DFT results

compound & method & R(Hf-C_LG) in the reactant, LG = leaving group [Å] & total Wiberg-Mayer bond index to the leaving ligand & relaxed force constant of the dissociating bond [N/m] & QTAIM charge of the leaving ligand in the reactant [e] & electronic bond dissociation energy without fragment relaxation [kJ mol⁻¹] \\
\hline
the gas-phase reaction Hf(nBu)(NMe2)3 → Hf(NMe2)3 + nBu & PBE0-D3(BJ) & 2.247 & 0.77 & 171 & -0.60 & 360 \\
the gas-phase reaction HfEt → Hf + Et & PBE0-D3(BJ) & 2.129 & 1.00 & 176 & -0.52 & 292 \\